Calculated properties

LDA gives (Al, Li) co-doped anatase TiO2 (2 Al_Ti + 2 Li_i in 8 f.u.) (most stable configuration found, cell and ions fully relaxed, P-4m2 symmetry, ideal anatase axes (a ≤ b)) (remark: the same calculation in r2SCAN+rVV10 missed its lab check) an ω_soft (E ∥ a) of 81 cm-1, a soft phonon frequency for polarization along b of 81 cm-1, a soft-mode frequency ωs in the c direction of 166 cm-1, a fraction of the a-axis ionic permittivity due to the soft mode of 0.22, a relative contribution of the soft mode to the lattice dielectric constant along b of 0.22 and a relative contribution of the soft mode to the lattice dielectric constant along c of 0.42.